compound	system	functional	d(C–O) at the transition state for the bond being cleaved [Å]	imaginary frequency of the transition state (magnitude, rigid slab) [cm-1]	q_Bader(ads) at the TS [e]	zero-point energy correction to the forward activation energy [eV]
reaction CH3C(CH2)C(CH2)(CH3)O* → dmbd* + O* on Ru(10-11)	dmbd: 2,3-dimethylbutadiene	rev-vdW-DF2	1.99	352	-1.09	-0.06